According to DFT (PBEsol), TiTa2CN2 (P-3m1) has an enthalpy of formation of -1.24 eV per atom.